First-principles data

With HSE06 hybrid DFT, we obtain for 2H-tungsten diselenide ((0001) in-plane biaxial strain of +3%) a computed Eg^dir of 1.560 eV. In the lab, unstrained WSe2 (2H, P63/mmc) shows a smallest direct gap of 1.73 eV.
With DFT (PBEsol), we obtain for Ba2ScBiO6 [R-3] (-1% biaxial strain in the (0001) plane) a computed energy band gap of 2.02 eV.
With SCAN, we obtain for TiCuCoAl [F4̄3m] (remark: doubtful: a missing or small moment may come from starting with too little spin, or none) a volume per atom of 12.5 Å³ per atom.
With r2SCAN meta-GGA, we obtain for MoB4 [P63/mmc] a bulk modulus of 289 GPa.
Calculations on MnCuZn₆ [P4/mmm] with HSE06 hybrid DFT yield a computed energy band gap of 0.00 eV.
With r2SCAN meta-GGA, we obtain for Zr₄TeS₃ [Pmm2] (remark: doubtful: the cell and its end members may not have kept one structure) an enthalpy of mixing ΔH_mix from the Pnma end members ZrTe and ZrS of 86.51 meV/atom.
With r²SCAN+rVV10, we obtain for Pd₂Sn₂SeS₅ [Cm] a density of 4.790 g/cm^3, a mean nearest-neighbour distance of 2.384 Å, a cell parameter a of 14.80 Å, a lattice parameter b of 3.619 Å, a c-axis lattice parameter of 9.395 Å and a conventional unit-cell parameter β of 108.2 deg.
With DFT (PBEsol), we obtain for Y₃Co₂Ga [P4/mmm] ((001) in-plane biaxial strain of -2.25%) a frequency of the lowest Γ-point optical mode (negative values denote imaginary frequencies) of 69.73 cm⁻¹.
With r2SCAN meta-GGA, we obtain for perite (PbBiO₂Cl) (remark: doubtful: two programs disagree under PBEsol) a lattice thermal conductivity (κxx + κyy + κzz)/3 at 300 K with one isotope per element of 2.619 W/m-K.
With DFT (PBEsol), we obtain for V₆PdSb [Pm3̄] a bulk modulus of 196 GPa.
With DFT (PBEsol), we obtain for RbLiWO₄ [I4̄] (remark: without LO-TO splitting) an ω_max(Γ) of 943 cm⁻¹.
With DFT (PBEsol), we obtain for TaAgZnIn [P4mm] an elastic modulus C13 of 109.3 GPa, an elastic modulus C33 of 153.3 GPa, an elastic modulus C44 of 60.34 GPa, a polycrystalline Poisson's ratio ν (Hill average) of 0.340, a vL (polycrystal) of 4.109 km/s and a polycrystalline shear wave velocity of 2.023 km/s.
Calculations on aluminium niobate (AlNbO₄) [Pnc2] (uniaxial strain ∥ [100]: +2.4%) with revPBE0 (remark: without LO-TO splitting) yield an ω_max(Γ) of 882 cm⁻¹.
With r²SCAN+D4, we obtain for Mg₂Zn₃Se₄Te [Imm2] (at 4 GPa) a computed Eg^dir of 2.107 eV.
With rVV10, we obtain for NiPTe [P3m1] a near-Fermi-level density of states (DOS, window half-width ≈ 0.2 eV) of 0.458 states/eV per atom and a mean Fermi speed of 6.559 10⁵ m/s.
Calculations on LiMgPtP [F4̄3m] with HSE06 hybrid DFT (remark: without LO-TO splitting) yield an ω_max(Γ) of 361 cm⁻¹.